We ran PBEsol on HSE06 geometries on a vacancy of N in wurtzite GaN in P63mc (charge +2, spin 1/2, about C3v symmetry, nucleus: Ga with 4 N at 1.93 to 2.00 Å, 5.3 Å from the atom with the most spin, mean of 3 alike) (remark: this charge is never the stable one; rough, as it's sensitive to the k-mesh; the isotropic part lacks core polarization) and found that its ⁶⁹Ga isotropic hyperfine coupling is 25.6 MHz and its b(⁶⁹Ga) (axial hf term, A∥ = a + 2b) is 1.26 MHz.